Task: estimate the r2SCAN result for RuOF3 (C2).
Answer: V/N 12 Å³/atom

Task: estimate the r2SCAN result for Li2ZrAu (F-43m).
Answer: V/N 17 Å³/atom